{"compound": "uncovered (110) face of molybdenum", "system": "band of the twist of NH2 bonded to two Mo (mixed with the wag of NH2 bonded to two Mo; the higher in wavenumber of 2 such; one mode per cell) at the reacting site after the step N2H4 → NH2* + NH2* (N2H4 dissociates at its N-N bond), A_cell = 1.1 nm²", "method": "rev-vdW-DF2", "remark": "not checked against measurements; the product may have lower forms", "infrared intensity I_⊥ (per cell, field perpendicular to the surface plane) [km/mol]": 0.0}
{"compound": "clean (0001) surface of the β polymorph of Si₃N₄", "system": "band of the antisymmetric C-H stretch of CH3 bonded to N (the highest in wavenumber of 3 such; one mode per cell) at the reacting site after the step SiMe3(NMe2) → SiMe3* + NMe2*, A_cell = 1.5 nm²", "method": "DFT-PBEsol", "remark": "not checked against measurements; the product may have lower forms; rough, from few k-points", "IR intensity per cell summed over both in-plane directions [km/mol]": 11}